DFT results

- ruthenium metal (Ru) (P6_3/mmc), random substitution of ruthenium by sulfur, c = 3.1/100 per lattice site, no phonons, direction-averaged: PBEsol + Kubo-Greenwood ρ0 27.3 μΩ cm, specific residual resistivity of the defects ρ0/c 8.7 μΩ cm per % of sites